Computed values

Compound	Space group	Method	Formation enthalpy [eV/atom]
trigonal ZnRbNaS2	P3m1	HSE06	-0.95
cubic AuRuHfMg	F-43m	rSCAN	-0.45
CaInSnH	P3m1	PET-MAD-S 1.6 (machine-learned potential)	-0.36
Cu2MnZrS4	Fmm2	HSE06	-1.02